DFT results

Calculations on TaRhCo₄ intermetallic (space group F-43m) with PBEsol+DMFT yield a largest paramagnetic-state d-shell local moment at long times of 0.556 μB, a largest instantaneous d-shell magnetic moment of 1.532 μB and a quasiparticle mass renormalisation of 1.771.
With MACE-MPA-0 (machine-learned potential), we obtain for RhCo₅ intermetallic (space group P-62m) a B0 of 202 GPa.